formula; symmetry; case; theory; result
m-HfO2; -; (W_{Hf} + Sr_{Hf}) complex, charge -2, spin 1, about C1 symmetry, nucleus: Hf with 7 O at 2.06 to 2.26 Å, 3.4 Å from the atom with the most spin; HSE06; "net spin on the atom (in its Voronoi cell) 0.004 electrons; net d spin on the atom (in its PAW sphere) 0.003 electrons"
4H-SiC; P63mc; Be on Si's site next to N on C's site, 4H polytype, charge 0, spin 1/2, on the hexagonal site of C and the hexagonal site of Si, about Cs symmetry, nucleus: C with 4 Si at 1.89 to 1.91 Å, 2.98 Å from the atom with the most spin, mean of 2 alike; r2SCAN on HSE06 geometries; net spin on the atom (in its Voronoi cell) 0.058 electrons